Calculated properties

Ta3O7F [Cmmm], (010) surface, 5.3 Å film; hybrid DFT (HSE06); ionization energy: 6.88 eV
CoAu2Cu3Sn6 [P3m1, #156], neutral Cu monovacancy (next to 1 Au, 1 Cu and 6 Sn), periodic cell with 36 atoms; HISS; density of states within about 0.4 eV of the Fermi level: 0.332 states/eV per atom
ordered PuSe0.5S0.5 [P4/mmm, #123]; DFT (r2SCAN) (remark: doubtful); shear modulus (Hill average): 38.82 GPa; Young's modulus (Hill average): 95.43 GPa; Poisson's ratio (Hill average): 0.229; longitudinal speed of sound in a polycrystal: 3.304 km/s; transverse speed of sound in a polycrystal: 1.958 km/s; elastic Debye temperature: 222.1 K
ScInGa2N4 [R-3m, #166], neutral Ga on the In site, 32-atom supercell, referenced to the pure elements; DFT-PBEsol; formation energy: -0.61 eV
Ta6Nb6Pd3Pt [R3, #146]; MACE-MPA-0 (machine-learned potential); shear modulus (Hill average): 72.20 GPa; Young's modulus (Hill average): 192.8 GPa; highest zone-centre vibration of the computed cell: 166.1 cm⁻¹; energy of mixing from Ta3Nb3Pt2 and Ta3Nb3Pd2 in the R32 structure: -1.130 meV/atom; Poisson's ratio (Hill average): 0.335; longitudinal speed of sound in a polycrystal: 4.742 km/s
Au2AgIn [I-4m2], (100) surface, 10.2 Å film; r2SCAN+SOC (remark: doubtful); density of states within about 0.2 eV of the Fermi level: 0.292 states/eV per atom
Ga3NP2 [I-4m2, #119], (100) slab, 7.3 Å thick; DFT-PBEsol; surface energy: 0.82 J/m2
FeCoNi3 [Cmcm, #63], (010) slab, 17.3 Å thick; DFT-PBEsol; mean distance to the nearest neighbour: 2.424 Å; distance between the film's outermost nuclei: 15.49 Å; shortest distance between two atoms: 2.393 Å